First-principles data

HSE06 on r²SCAN geometries predicts that an O atom (bonded to 3 In and 1 Ga; 2.55 Å from the defect) at an O vacancy holding one H (charge -1; as H on metal; the missing O was bonded to 2 In and 1 Ga; nearest metals Ga at 1.9 Å, In at 2.2 Å, In at 2.3 Å, In at 3.0 Å and In at 3.6 Å) in amorphous In-Ga-O with In:Ga = 2:1 (remark: such values missed their lab check; a learned potential made the glass; it may ionize in a larger cell; metals trap two of the electrons, and in HSE06 such forms are almost never as stable as charge +1; includes a lasting rearrangement of the glass) has a C_Q (e²qQ/h) of ¹⁷O of 1.83 MHz.

LAK on r²SCAN geometries predicts that an O atom (bonded to 1 In and 3 Zn at 1.91 to 2.22 Å) (the lower in coupling of 2 such) in amorphous In-Zn-O with In:Zn = 1:5 (defect-free, melt-quenched sample 4) (remark: such values missed their lab check; a learned potential made the glass) has a C_Q (e²qQ/h) of ¹⁷O of 2.29 MHz.

LAK on r²SCAN geometries predicts that an O atom (bonded to 3 In and 1 Zn; 2.93 Å from the defect) at interstitial H (charge -1; as H on metal; nearest metals Zn at 1.9 Å, In at 2.0 Å, Zn at 2.1 Å, Zn at 2.8 Å and In at 3.3 Å) in amorphous In-Zn oxide (In:Zn = 2:1) (remark: such values missed their lab check; a learned potential made the glass; usually not the lowest form at this charge) has a C_Q (e²qQ/h) of ¹⁷O of -2.03 MHz.

HSE06 on r²SCAN geometries gives an O atom (bonded to 3 In and 1 Zn; 2.71 Å from the defect) at interstitial H (charge -1; as H on metal; nearest metals Zn at 1.6 Å, In at 2.0 Å, In at 3.3 Å, In at 3.3 Å and Zn at 3.4 Å) in amorphous oxide with a metal composition of In:Ga:Zn = 5:1:6 (remark: such values missed their lab check; a learned potential made the glass; usually not the lowest form at this charge) a C_Q (e²qQ/h) of ¹⁷O of 2.26 MHz.

LAK on r²SCAN geometries predicts that an O atom (bonded to 3 In and 1 Ga; 3.76 Å from the defect) at an O vacancy holding two H (charge 0; as two H on metals; the missing O was bonded to 4 In; nearest metals In at 2.1 Å, In at 2.2 Å, In at 2.4 Å, In at 2.6 Å and In at 3.8 Å) in amorphous In-Ga-Zn oxide (In:Ga:Zn = 3:1:1) (remark: such values missed their lab check; a learned potential made the glass; the structure isn't a minimum in HSE06) has a C_Q (e²qQ/h) of ¹⁷O of -1.41 MHz.

LAK on r²SCAN geometries predicts that an O atom (bonded to 3 In and 1 Zn; 2.71 Å from the defect) at an O vacancy holding one H (charge -1; as H on metal; the missing O was bonded to 2 In and 2 Zn; nearest metals Zn at 1.5 Å, In at 1.7 Å, Zn at 2.1 Å, In at 2.5 Å and In at 3.5 Å) in amorphous In-Ga-Zn oxide (In:Ga:Zn = 2:1:3) (remark: such values missed their lab check; a learned potential made the glass; it may ionize in a larger cell; metals trap two of the electrons, and in HSE06 such forms are almost never as stable as charge +1) has a C_Q (e²qQ/h) of ¹⁷O of 0.43 MHz.

LAK on r²SCAN geometries gives an O atom (bonded to 1 In and 2 Ga; 2.02 Å from the defect) at interstitial H (charge +1; as a hydroxyl; nearest metals In at 2.5 Å, Ga at 2.7 Å, In at 2.7 Å, In at 2.8 Å and Ga at 2.9 Å) in amorphous In-Ga-O with In:Ga = 1:1 (remark: such values missed their lab check; a learned potential made the glass) a C_Q (e²qQ/h) of ¹⁷O of 3.77 MHz.

LAK on r²SCAN geometries predicts that an O atom (bonded to 4 In at 2.13 to 2.64 Å) in amorphous In-Ga-O with In:Ga = 3:1 (defect-free, melt-quenched sample 8) (remark: such values missed their lab check; a learned potential made the glass) has a C_Q (e²qQ/h) of ¹⁷O of 3.97 MHz.

LAK on r²SCAN geometries gives an O atom (bonded to 3 Ga at 1.85 to 2.00 Å) in amorphous Ga-Zn-O with Ga:Zn = 5:1 (defect-free, melt-quenched sample 4) (remark: such values missed their lab check; a learned potential made the glass) a C_Q (e²qQ/h) of ¹⁷O of 3.97 MHz.

LAK on r²SCAN geometries predicts that an O atom (bonded to 2 In and 2 Zn; 3.25 Å from the defect) at an O vacancy (charge +2; the missing O was bonded to 2 In and 2 Zn; nearest metals In at 2.1 Å, In at 2.2 Å, Zn at 2.4 Å, Zn at 2.7 Å and Zn at 3.3 Å) in amorphous In-Zn-O with In:Zn = 1:1 (remark: such values missed their lab check; a learned potential made the glass) has a C_Q (e²qQ/h) of ¹⁷O of -1.98 MHz.

LAK on r²SCAN geometries predicts that an O atom (bonded to 4 In; 3.35 Å from the defect) at an O vacancy (charge 0; the missing O was bonded to 4 In; nearest metals In at 1.7 Å, In at 2.0 Å, In at 2.3 Å, In at 2.7 Å and In at 3.4 Å) in amorphous In2O3 (remark: such values missed their lab check; a learned potential made the glass) has a C_Q (e²qQ/h) of ¹⁷O of -0.85 MHz.

HSE06 on r²SCAN geometries gives an O atom (bonded to 1 In, 1 Ga and 1 Zn; 2.93 Å from the defect) at an O vacancy with one H 4.3 Å away (charge +1; as H on metal; the missing O was bonded to 3 Ga and 1 Zn; the metals nearest to the vacant site are Ga at 2.1 Å, Zn at 2.2 Å, Ga at 2.4 Å, Ga at 2.5 Å and Ga at 3.1 Å) in InGaZnO<sub>4</sub> (amorphous, low density, 5.53 g/cm³) (remark: such values missed their lab check; a learned potential made the glass; the structure isn't a minimum in HSE06) a C_Q (e²qQ/h) of ¹⁷O of 5.87 MHz.

r²SCAN with semicore states predicts that an O atom (bonded to 2 Ga and 2 Zn at 1.92 to 2.04 Å) in amorphous Ga-Zn-O with Ga:Zn = 1:2 (defect-free, melt-quenched sample 6) (remark: such values missed their lab check; a learned potential made the glass) has a C_Q (e²qQ/h) of ¹⁷O of 1.64 MHz.

r²SCAN with semicore states predicts that an O atom (bonded to 3 Ga at 1.84 to 2.08 Å) (the higher in coupling of 2 such) in amorphous In-Ga-O with In:Ga = 1:5 (defect-free, melt-quenched sample 8) (remark: such values missed their lab check; a learned potential made the glass) has a C_Q (e²qQ/h) of ¹⁷O of 5.10 MHz.

HSE06 on r²SCAN geometries predicts that an O atom (bonded to 1 Ga and 2 Zn; to 2 Ga and 2 Zn without the defect; 1.90 Å from the defect) at an O vacancy (charge +2; the missing O was bonded to 2 Ga and 1 Zn; nearest metals Ga at 1.9 Å, Zn at 2.0 Å, Ga at 2.7 Å, Ga at 3.3 Å and Zn at 3.4 Å) in amorphous Ga-Zn-O with Ga:Zn = 1:1 (remark: such values missed their lab check; a learned potential made the glass) has a C_Q (e²qQ/h) of ¹⁷O of 2.82 MHz.

HSE06 on r²SCAN geometries predicts that an O atom (bonded to 1 In and 2 Ga; 3.99 Å from the defect) at an O vacancy (charge +2; the missing O was bonded to 3 Ga; nearest metals Ga at 1.9 Å, Ga at 2.1 Å, Ga at 2.4 Å, Ga at 3.1 Å and In at 3.3 Å) in amorphous In-Ga oxide (In:Ga = 1:2) (remark: such values missed their lab check; a learned potential made the glass) has a C_Q (e²qQ/h) of ¹⁷O of 5.19 MHz.